Calculated properties

NF3 [R3m]
functional: BSE on r2SCAN
N K-edge XLD: 19.97 Mb
E_CBM − E_peak for the first N K-edge XANES peak (BSE): 9.8 eV

(NF3)(CF4) [#11]
functional: BSE on r2SCAN
N K-edge XLD: 16.63 Mb
E_CBM − E_peak for the first N K-edge XANES peak (BSE): 9.3 eV

(NF3)2·HF [#5]
functional: BSE on r2SCAN
N K-edge XLD: 22.18 Mb
E_CBM − E_peak for the first N K-edge XANES peak (BSE): 9.0 eV

C5H8ON2F4 [#15]
functional: BSE on r2SCAN
N K-edge XLD: 12.38 Mb
E_CBM − E_peak for the first N K-edge XANES peak (BSE): 7.4 eV

Al9O12(NO2)F2 [#1]
functional: BSE on r2SCAN
N K-edge XLD: 22.66 Mb
E_CBM − E_peak for the first N K-edge XANES peak (BSE): 7.9 eV

BNSO5F2 [#1]
functional: BSE on r2SCAN
N K-edge XLD: 25.45 Mb
E_CBM − E_peak for the first N K-edge XANES peak (BSE): 7.3 eV

MgAl8O12(NO3)2 [P-3]
functional: BSE on r2SCAN
N K-edge XLD: 21.10 Mb
E_CBM − E_peak for the first N K-edge XANES peak (BSE): 6.0 eV

ZnAlNOF6 [#74]
functional: BSE on r2SCAN
N K-edge XLD: 25.58 Mb
E_CBM − E_peak for the first N K-edge XANES peak (BSE): 7.4 eV

(NO)(BF4) [Pnma]
functional: BSE on r2SCAN
N K-edge XLD: 21.49 Mb
E_CBM − E_peak for the first N K-edge XANES peak (BSE): 8.5 eV

zinc(II) nitrate (Zn(NO3)2) [#148]
functional: BSE on r2SCAN
N K-edge XLD: 21.55 Mb
E_CBM − E_peak for the first N K-edge XANES peak (BSE): 5.6 eV

gamma-Si3N4 [Fd-3m]
functional: BSE on r2SCAN
N K-edge XLD: 0.00 Mb
E_CBM − E_peak for the first N K-edge XANES peak (BSE): -1.8 eV

Mo(PO4)N [#85]
functional: BSE on r2SCAN
N K-edge XLD: 11.33 Mb
E_CBM − E_peak for the first N K-edge XANES peak (BSE): 1.6 eV

Zn(NO2)F3 [#176]
functional: BSE on r2SCAN
N K-edge XLD: 23.24 Mb
E_CBM − E_peak for the first N K-edge XANES peak (BSE): 8.9 eV

NdBN3H3 [P63/m]
functional: BSE on r2SCAN
N K-edge XLD: 1.88 Mb
E_CBM − E_peak for the first N K-edge XANES peak (BSE): 0.2 eV